| compound | space group | system | method | remark | result |
|---|---|---|---|---|---|
| Ca6Se5 | C2/m | at 300 K | r2SCAN+rVV10 | - | κ_L 7.0 W m⁻¹ K⁻¹; lattice thermal conductivity κ_pure of isotopically pure material 7.3 W m⁻¹ K⁻¹; lattice thermal conductivity at a grain size of 100 nm 4.2 W m⁻¹ K⁻¹; lattice thermal diffusivity α_L 4.9 mm²/s; constant-volume volumetric heat capacity ρc_v 1.43 MJ/(m³ K); anharmonic phonon linewidth as a percentage of phonon frequency (weighted by heat capacity) 0.82 |
| Sn2GeTe3 | Immm, No. 71 | - | r2SCAN+rVV10 | has imaginary modes; may be too low, without LO-TO splitting | upper limit of the phonon spectrum 151 cm-1 |
| AgF | Pm-3m | holes | r2SCAN with spin–orbit coupling | The undoped crystal's own electrons and holes change the coefficient by 10 μV/K or more up to 10²¹ per cm³ at 300 K, up to 10²¹ at 600 K and up to 10²¹ at 900 K, and the second set's often at heavier doping and lower temperature too. Those values, of which some even have their sign reversed, hang on the overlap, and on giving electrons and holes the same relaxation time. r2SCAN can close a real gap. HSE06 gives these bands a gap of 1.18 eV | Seebeck coefficient α for a doping density of 1e+18/cm³ at 900 K -39 μV/K; Seebeck coefficient α for a doping density of 1e+19/cm³ at 900 K -38 μV/K; Seebeck coefficient α for a doping density of 1e+20/cm³ at 900 K -21 μV/K; Seebeck coefficient α for a doping density of 1e+21/cm³ at 900 K 124 μV/K |
| Zn3Sb2 | C2/m, No. 12 | electrons | HSE06 with spin–orbit coupling | - | Seebeck coefficient α for a doping density of 1e+18/cm³ at 600 K -49 μV/K; Seebeck coefficient α for a doping density of 1e+19/cm³ at 600 K -85 μV/K; Seebeck coefficient α for a doping density of 1e+20/cm³ at 600 K -51 μV/K |
| C4H12BKO12Sr | P1, No. 1 | - | r2SCAN+rVV10 and r2SCAN | - | electron–LO-phonon coupling constant α_e 9.20; Fröhlich polaron coupling constant for holes 12.7; average LO phonon energy 47 meV |
| LaCr3(BO3)4 | R32, No. 155 | evaluated at temperature T = 600 K | r2SCAN+U | - | 50% quantile of the κ_L-weighted phonon frequency distribution for a 100 nm grain size 107 cm-1; 90% quantile of the κ_L-weighted phonon frequency distribution for a 100 nm grain size 291 cm-1 |
| BaAg2SnS4 | I222, No. 23 | evaluated at temperature T = 300 K | r²SCAN | - | median phonon MFP for thermal transport 19 nm; median v_g (heat carriers) 1.7 km s⁻¹; thermal-conductivity-weighted median phonon lifetime 9.3 ps |
| La2NiSnO6 | P21/c, No. 14 | - | r2SCAN+U | - | averaged La self-IFC 183 N/m; averaged Ni self-IFC 176 N/m; averaged Sn self-IFC 449 N/m; averaged O self-IFC 164 N/m |
| Sr2Bi2O2Te3 | C2/m, No. 12 | evaluated at temperature T = 600 K | r2SCAN+rVV10 | - | κ_L 0.82 W m⁻¹ K⁻¹; lattice thermal conductivity κ_pure of isotopically pure material 0.82 W m⁻¹ K⁻¹; lattice thermal conductivity at a grain size of 100 nm 0.73 W m⁻¹ K⁻¹; lattice thermal diffusivity α_L 0.56 mm²/s; constant-volume volumetric heat capacity ρc_v 1.46 MJ/(m³ K); anharmonic phonon linewidth as a percentage of phonon frequency (weighted by heat capacity) 4.5 |
| ZnBeTe2 | Pna21, No. 33 | - | r2SCAN+rVV10 and r2SCAN | - | square of the largest thickness-shear coupling factor k 0.2 %; largest effective e_31 of a substrate-clamped film 0.08 C m⁻²; maximum energy harvesting figure of merit 0.08 GPa |
| beta-PdBi2 | - | - | r2SCAN+rVV10 | - | Pd root mean square displacement (1D RMSD) at 0 K 0.049 Å; Bi root mean square displacement (1D RMSD) at 0 K 0.038 Å |
| KLaO2 | R-3m, No. 166 | holes | HSE06 with spin–orbit coupling | - | peak thermoelectric power factor per relaxation time at 300 K 22 ×10¹⁰ W/(m K² s); peak thermoelectric power factor per relaxation time at 600 K 32 ×10¹⁰ W/(m K² s); peak thermoelectric power factor per relaxation time at 900 K 35 ×10¹⁰ W/(m K² s) |
| AgAlGe2O6 | C2/c | holes | r2SCAN with spin–orbit coupling | - | Seebeck coefficient α for a doping density of 1e+18/cm³ at 900 K 767 μV/K; Seebeck coefficient α for a doping density of 1e+19/cm³ at 900 K 568 μV/K; Seebeck coefficient α for a doping density of 1e+20/cm³ at 900 K 370 μV/K; Seebeck coefficient α for a doping density of 1e+21/cm³ at 900 K 170 μV/K |
| Sr2Pt3O8 | R-3m, No. 166 | evaluated at temperature T = 600 K | r²SCAN | - | κ_L 9.6 W m⁻¹ K⁻¹; lattice thermal conductivity κ_pure of isotopically pure material 9.6 W m⁻¹ K⁻¹; lattice thermal conductivity at a grain size of 100 nm 6.2 W m⁻¹ K⁻¹; lattice thermal diffusivity α_L 3.6 mm²/s; constant-volume volumetric heat capacity ρc_v 2.68 MJ/(m³ K); anharmonic phonon linewidth as a percentage of phonon frequency (weighted by heat capacity) 1.5 |
| Cs2S2 | Immm | holes | HSE06 with spin–orbit coupling | - | Seebeck coefficient α for a doping density of 1e+18/cm³ at 600 K 650 μV/K; Seebeck coefficient α for a doping density of 1e+19/cm³ at 600 K 453 μV/K; Seebeck coefficient α for a doping density of 1e+20/cm³ at 600 K 261 μV/K; Seebeck coefficient α for a doping density of 1e+21/cm³ at 600 K 106 μV/K |
| AgPS3 | C2/m, No. 12 | electrons | HSE06 with spin–orbit coupling | - | Seebeck coefficient α for a doping density of 1e+18/cm³ at 600 K -644 μV/K; Seebeck coefficient α for a doping density of 1e+19/cm³ at 600 K -446 μV/K; Seebeck coefficient α for a doping density of 1e+20/cm³ at 600 K -253 μV/K; Seebeck coefficient α for a doping density of 1e+21/cm³ at 600 K -100 μV/K |
| Sr2ZnO3 | C2/c, No. 15 | - | r²SCAN | - | large-polaron binding energy for holes 299 meV; electron Fröhlich polaron binding energy 108 meV |
| ordered Ba1.5Sr0.5CaWO6 | P1, No. 1 | holes | HSE06 with spin–orbit coupling | - | peak thermoelectric power factor per relaxation time at 300 K 17 ×10¹⁰ W/(m K² s); peak thermoelectric power factor per relaxation time at 600 K 20 ×10¹⁰ W/(m K² s); peak thermoelectric power factor per relaxation time at 900 K 21 ×10¹⁰ W/(m K² s) |
| BaLaCuO2(BO3) | P4bm, No. 100 | - | r²SCAN | - | percentage change in lattice constant a for a volume change of 1% 0.24; linear strain along c (%) per 1% increase in volume 0.52 |
| Na8SnSb4 | Fd-3m, No. 227 | - | r2SCAN and r2SCAN+rVV10 | - | high-frequency dielectric constant ε_∞ 6.98; lattice contribution to the static dielectric constant 3.74; index of refraction 2.64; double refraction 0.000; R (below E_g) 0.203; electronic polarizability 63.4 Å³ per formula unit |
| BaReH9 | P63/mmc, No. 194 | - | r²SCAN | - | averaged Ba self-IFC 62 N/m; averaged Re self-IFC 1044 N/m; averaged H self-IFC 104 N/m |
| MgFeSn2O6 | P1 | at 300 K | r2SCAN+U | - | 50% quantile of the κ_L-weighted phonon frequency distribution for a 100 nm grain size 85 cm-1; 90% quantile of the κ_L-weighted phonon frequency distribution for a 100 nm grain size 224 cm-1 |
| NaLiNi(PO4)F | P21/c | - | r2SCAN+U and HSE06 | - | highest LO frequency of the IR-active modes 1167 cm-1 |
| Y2NiCu3Ga4 | P-4m2, No. 115 | - | r²SCAN | - | temperature coefficient of resistance (TCR) at 300 K 0.35 % per K; resistivity ρ at T = 77 K 4.0 μΩ-cm; 8 nm wire resistivity at 300 K along the best of three axes 27 μΩ-cm; current-weighted MFP at 300 K 5.4 nm; transport relaxation time τ_tr (Drude model, 300 K) 8.5 fs; Wiedemann–Franz electronic thermal conductivity at 300 K 35 W m⁻¹ K⁻¹ |